| Crystal | System | Theory | Remark | Specific resistance added to the clean boundary's [fΩ m²] | Specific resistance [fΩ m²] | Mean electron reflection probability [%] | Landauer conductance per area [×10¹⁵ S/m²] |
|---|---|---|---|---|---|---|---|
| Al at the Σ3 (112)[1-10] symmetric tilt grain boundary in fcc Cu | substituting for Cu, 6.39 solute atoms per nm² | r2SCAN + Landauer transport | this method missed its lab check on pure metals' clean boundaries; may not be converged | 0.163 | 0.268 | 23.2 | 0.8658 |
| W-containing Σ7 (0001) CSL twist boundary in hcp Ru | taking the place of ruthenium atoms, 2.26 solute atoms per square nanometre | r2SCAN + Landauer transport | this method missed its lab check on pure metals' clean boundaries; may not be converged | 0.060 | 0.687 | 53.7 | 0.7811 |